Computed values

compound  space group  functional  result
GdWO4Cl  C2/m  r2SCAN shifted to the HSE06 gap  n (E ∥ b, λ = 589 nm) 1.86; RI at 589 nm (along c) 1.95; refractive index along a* (λ = 589 nm) 1.96
triclinic C7H14NNaO9P2  P-1  r2SCAN+rVV10 shifted to the HSE06 gap  n (λ = 589 nm, E at 40° to a) 1.57; 589 nm refractive index along an indicatrix axis inclined at 47° to b 1.70; refractive index at 6° from [001] at a wavelength of 589 nm 1.73
triclinic Au2BaGeSSe3  P1  r2SCAN+rVV10 shifted to the HSE06 gap  refractive index at 43° from [001] at a wavelength of 589 nm 2.83; 589 nm index of refraction with vibration direction approximately normal to (100) 3.06; 589 nm refractive index along an indicatrix axis inclined at 32° to b 3.14
CsLiUF8  I-4  r2SCAN shifted to the HSE06 gap+SOC  RI at 589 nm (polarization ⊥ c) 1.60; RI at 589 nm (along c) 1.65
rhombohedral GePb3Se4  R3m  r2SCAN+rVV10 shifted to the HSE06 gap  RI at 589 nm (polarization ⊥ c) 4.92; RI at 589 nm (along c) 4.56
La3Zn3Ge2SbO14  P321  r2SCAN shifted to the HSE06 gap  RI at 589 nm (polarization ⊥ c) 1.90; RI at 589 nm (along c) 1.91
triclinic C16H12O10  P-1  r2SCAN+rVV10 shifted to the HSE06 gap  n (λ = 589 nm, E at 25° to a) 1.58; 589 nm refractive index along an indicatrix axis inclined at 24° to b 1.93; refractive index at 13° from [001] at a wavelength of 589 nm 2.00
trigonal Cl6CsHoSn  P312  r2SCAN+rVV10 shifted to the HSE06 gap  RI at 589 nm (polarization ⊥ c) 1.81; RI at 589 nm (along c) 1.76
tetragonal Mg3NP  P4/mbm  r2SCAN shifted to the HSE06 gap  RI at 589 nm (polarization ⊥ c) 3.00; RI at 589 nm (along c) 3.03
monoclinic BFeHKO9P2  P21/c  r2SCAN+U shifted to the HSE06 gap  n (E ∥ b, λ = 589 nm) 1.64; n (λ = 589 nm, E at 6° to a) 1.66; refractive index at 589 nm nearly normal to the ab plane 1.68
HgCoPu2O8  Cmmm  r2SCAN+U shifted to the HSE06 gap  a-axis refractive index at 589 nm 2.76; n (E ∥ b, λ = 589 nm) 2.76; RI at 589 nm (along c) 2.81
triclinic C14H12N4  P-1  r2SCAN+rVV10 shifted to the HSE06 gap  n (λ = 589 nm, E at 26° to a) 1.67; 589 nm refractive index along an indicatrix axis inclined at 33° to b 1.97; refractive index at 26° from [001] at a wavelength of 589 nm 2.04
orthorhombic P2PtRb2  Cmcm  r2SCAN+rVV10 shifted to the HSE06 gap  a-axis refractive index at 589 nm 2.82; n (E ∥ b, λ = 589 nm) 3.23; RI at 589 nm (along c) 4.14
Bi2CuSbS5  Cmc21  r2SCAN shifted to the HSE06 gap+SOC  a-axis refractive index at 589 nm 4.54; n (E ∥ b, λ = 589 nm) 4.24; RI at 589 nm (along c) 4.04
Y2MnNpO8  C2/m  r2SCAN shifted to the HSE06 gap  n (λ = 589 nm, E at 13° to a) 2.06; n (E ∥ b, λ = 589 nm) 2.28; refractive index at 19° from [001] at a wavelength of 589 nm 2.30
tetragonal CuMg30MnO32  P4/mmm  r2SCAN+U shifted to the HSE06 gap  RI at 589 nm (polarization ⊥ c) 2.08; RI at 589 nm (along c) 1.70
triclinic C13H18BrNO2  P-1  r2SCAN+rVV10 shifted to the HSE06 gap  589 nm refractive index along an indicatrix axis inclined at 14° to b 1.55; n (λ = 589 nm, E at 29° to a) 1.81; refractive index at 20° from [001] at a wavelength of 589 nm 2.03
orthorhombic MoN4Sr3  Pbca  r2SCAN shifted to the HSE06 gap  a-axis refractive index at 589 nm 2.39; n (E ∥ b, λ = 589 nm) 2.41; RI at 589 nm (along c) 2.45
NaMg2AlF8  Cmmm  r2SCAN shifted to the HSE06 gap  a-axis refractive index at 589 nm 1.37; n (E ∥ b, λ = 589 nm) 1.36; RI at 589 nm (along c) 1.37
monoclinic Li3S6ScY2  C2/m  r2SCAN shifted to the HSE06 gap  refractive index n for 589 nm light polarised normal to (001) 2.39; a-axis refractive index at 589 nm 2.52; n (E ∥ b, λ = 589 nm) 2.52
rhombohedral N8Pa3Rb3U  R-3m  r2SCAN shifted to the HSE06 gap+SOC  RI at 589 nm (polarization ⊥ c) 2.59; RI at 589 nm (along c) 2.09
triclinic C12H16NiS8  P1  r2SCAN+rVV10 shifted to the HSE06 gap  589 nm refractive index along an indicatrix axis inclined at 29° to b 1.71; refractive index at 45° from [001] at a wavelength of 589 nm 1.73; n (λ = 589 nm, E at 13° to a) 2.27
monoclinic Cs3KSn2Zn2  Pm  r2SCAN shifted to the HSE06 gap  refractive index at 28° from [001] at a wavelength of 589 nm 3.08; n (E ∥ b, λ = 589 nm) 3.80; n (λ = 589 nm, E at 48° to a) 4.32
tetragonal CsF4RbSn  I4mm  r2SCAN+rVV10 shifted to the HSE06 gap  RI at 589 nm (polarization ⊥ c) 1.66; RI at 589 nm (along c) 1.60